Task: estimate the DFT-LDA result for cubic TiPtZn2 [Fm-3m].
Answer: net spin moment 0.00 μB/atom

Task: estimate the MS2 result for monoclinic LaPd2In2 [P21/m].
Answer: net spin moment 0.00 μB/atom